## tetragonal RuNi8 (space group #139), neutral Ni-site vacancy (next to 10 Ni and 2 Ru), supercell of 27 atoms, under nickel-rich conditions
MACE-MPA-0 (machine-learned potential) results
E_form: 1.58 eV

## monoclinic MgZnSn3O8 (space group #8), neutral Sn-site vacancy (site 1 of 2), 26-atom supercell
r2SCAN results
total magnetization of the cell: 4 Bohr magnetons
largest local magnetic moment (spin contribution): 0.729 Bohr magnetons

## NiAg11Sn4 (space group Pmm2), Bi substituting for Sn (site 1 of 4), 1 in 8
PBEsol results
substitution energy: 0.44 eV

## SrLaAgSSe2 (space group Cmcm)
PBEsol results
calculated max. energy gap near EF: 1.536 eV
calculated occupied-unoccupied gap: 1.536 eV

## Hf3PtS4Se4 (space group Cm), neutral S vacancy (site 1 of 4), 24-atom cell
r²SCAN+rVV10 results
calculated max. energy gap near EF: 0.722 eV
calculated occupied-unoccupied gap: 0.722 eV

## V2CrMn (space group P4/mmm), Zn substituting for Mn, 1 in 8
PET-OMat-S (machine-learned potential) results
substitution energy: 1.13 eV

## Ca2HgSn (space group Fm-3m), Cd substituting for Hg, 1 in 8
PET-OMAD-S (machine-learned potential) results
substitution energy: 0.42 eV

## cubic Co2GaGe (space group #225), (110) facet, 8.1 Å thick film
SevenNet-0 (machine-learned potential) results
γ_surf: 0.90 J/m2

## Pb7S5SeTe (space group Imm2)
PBEsol results
calculated occupied-unoccupied gap: 0.019 eV

## Pb3Hg3SeS5 (space group Cm)
PBEsol results
volume: 26.7 Å3/atom

## Mn2CoAl2B2 (space group Cmmm), (100) surface, 7.1 Å film
HSE12s results
remark: doubtful
WF: 4.24 eV

## CaMg5Sc4 (space group P4/mmm), La substituting for Sc (next to 8 Mg and 6 Sc), 1 in 16
r²SCAN+SOC results
substitution energy: 0.15 eV

## tetragonal BeCdSn2As4 (space group #82), Bi-on-Sn substitution (site 2 of 2), 1 in every 8 substituted
PBEsol results
calculated occupied-unoccupied gap: 0.000 eV

## ScPtSn, film with its surfaces parallel to the (10-10) planes, thickness of about 8 Å, with substitution of the outermost Pt by Pd
PBEsol results
average nearest-neighbour interatomic distance: 2.705 Å
thickness between the outermost atoms: 6.651 Å
substituent–host nearest-neighbor distance in the film: 2.590 Å

## trigonal Sc2CF2 (space group #164), isolated sheet, thickness of 4 layers
r²SCAN+D3(BJ) results
cleavage energy: 0.55 J/m2

## hexagonal Nb2CN (space group #194), (11-20) facet, 4.7 Å thick film
r2SCAN results
mean density of states in a window of roughly ±0.2 eV centred on EF: 0.508 states/eV per atom